Task: estimate the r2SCAN+rVV10 result for Nd2(C3H2O6)3·6H2O [R32].
Answer: O 2p orbital occupancy per atom 4.7 and occupied O 2p band centre relative to the VBM -3.53 eV

Q: What does HSE give for NaYCl4 [P2/c]?
A: The calculated E_gap is 6.04 eV.

Task: estimate the r²SCAN result for Au3Sb [Cmcm].
Answer: average atomic basin volume of gold from Bader analysis 19.6 Å^3 and average atomic basin volume of antimony from Bader analysis 20.4 Å^3

Q: What does r²SCAN give for TbRuSi [Pnma]?
A: The minimum ruthenium–silicon bond distance d_min is 2.43 Å and the minimum terbium–ruthenium bond distance d_min is 2.92 Å.

Q: What does r²SCAN give for CaNiCu2 [R3m]?
A: The mean Bader charge on calcium atoms is 1.39 e, the mean Bader charge on nickel atoms is -0.56 e and the mean Bader charge on copper atoms is -0.41 e.

Q: What does r2SCAN+rVV10 give for BaGaAs [C2/m]?
A: The ε2^inter(3 eV) is 14 and the ε2^inter(5 eV) is 8.7.

Task: estimate the r²SCAN result for Be2B24C [C222].
Answer: r²SCAN energy gap without spin-orbit interaction 2.71 eV

Task: estimate the r²SCAN result for Ti6Ni2N [C2/m].
Answer: real dielectric function ε1(633 nm) -3.1 and imaginary relative permittivity (2nk) at 633 nm 22

Task: estimate the r²SCAN result for CaHf15O31 [P1].
Answer: average atomic basin volume of calcium from Bader analysis 11.6 Å^3, average atomic basin volume of hafnium from Bader analysis 10.0 Å^3 and average atomic basin volume of oxygen from Bader analysis 12.8 Å^3

Q: What does r²SCAN give for Y2MoCoSi2C [Cm]?
A: The net magnetic moment μ is 0.00 μB/atom.

Task: estimate the HSE result for K2Fe2Br7 [P-1].
Answer: calculated minimum direct band gap 2.72 eV

Task: estimate the r²SCAN result for MoRu [Cmmm].
Answer: stiffness matrix element C11 445 GPa, stiffness matrix element C12 264 GPa, stiffness matrix element C13 212 GPa, stiffness matrix element C22 409 GPa, stiffness matrix element C23 201 GPa and stiffness matrix element C33 442 GPa

Task: estimate the r²SCAN result for Ba3CaSi2 [Ibam].
Answer: conduction-band effective mass 0.20 mₑ

Task: estimate the r2SCAN shifted to the HSE06 gap result for Sn2Si2O7 [P-1].
Answer: 589 nm index of refraction with vibration direction nearly normal to (001) 1.92, refractive index for 589 nm light polarised at an angle of 41° to the b-axis 1.92 and 589 nm refractive index along an indicatrix axis inclined at 48° to a 1.95

Q: What does r2SCAN+rVV10 give for C8H20N2O9 [C2/c]?
A: The electric field gradient Vzz at N is 2.51 ×10²¹ V/m², the EFG asymmetry parameter η at the N site is 0.34, the N NQCC (absolute value) is 1.24 MHz and the maximum nitrogen nuclear quadrupole resonance (NQR) frequency is 1.04 MHz.

Task: estimate the r²SCAN result for Na2PaUS6 [P21/c].
Answer: net magnetic moment μ 0.00 μB/atom